Simulation summary

Task: estimate the HSE06-D3(BJ)//r2SCAN+rVV10 result for the reaction Sn(OCH3)2* + F* + Si(CH3)3(OCH3)(g) → Sn(OCH3)3* + SiF(CH3)3(g) at a top Sn atom (originally bonded to 6 F) on SnF4(001) (1.65 nm² cell) (remark: not checked against measurements).
Answer: reaction energy of the ligand's uptake -0.28 eV

Task: estimate the rev-vdW-DF2//r2SCAN+rVV10 result for the reaction GaBr* + F* + SiBr4(g) → GaBr2* + SiFBr3(g) at a top Ga atom (originally bonded to 6 F) on sixfold-coordinated site on GaF₃(011̄2) (surface unit cell of 2.01 nm²) (remark: not checked against measurements; a state may be metastable).
Answer: reaction energy of the ligand's uptake -0.52 eV

Q: What does ωB97M-V//r2SCAN+rVV10 give for the reaction Ga(acac)* + Hacac(g) → Ga(acac)2* + H* (on O) at a top Ga atom (originally bonded to 3 O) on bare β-Ga2O3(010) (1.37 nm² cell) (remark: not checked against measurements; a state may be metastable; crowded by its periodic images; the surface is metastable, as it has a lower form)?
A: The reaction energy of the ligand's uptake is -2.42 eV.

Task: estimate the HSE06-D3(BJ)//r2SCAN+rVV10 result for the reaction Ni(C2H5)* + Cl* + C2H6(g) → Ni(C2H5)2* + HCl(g) at the added Ni atom (originally bonded to 4 Cl) on NiCl₂ (101̄4) with one NiCl₂ unit added (surface unit cell of 1.44 nm²) (remark: not checked against measurements).
Answer: reaction energy of the ligand's uptake 1.85 eV